Simulation summary

| Compound | Case | Method | Remark | Result |
|---|---|---|---|---|
| 12.5% Ge-substituted polar orthorhombic ZrO<sub>2</sub> (Pca21) with layer-by-layer dopant filling of adjacent cation planes normal to a | unstrained Zr<sub>28</sub>Ge<sub>4</sub>O<sub>64</sub> supercell | hybrid DFT (HSE06) | not checked against measurements | calculated bandgap energy (counting any defect levels) 5.16 eV |
| the reaction HCOOH* → HCO* + OH* on Mo(110) precovered with 7.1 F per nm² | 1.12 nm² cell | optB88-vdW//rev-vdW-DF2 | the same calculation in rev-vdW-DF2 missed its lab check on clean surfaces' barriers; the barrier may be too high, as the path starts above the reactants' lowest state; the layer rearranges into a higher form than its reference, and a lower one may exist | change in transition-state energy from the clean surface, with both energies relative to the gas 0.61 eV |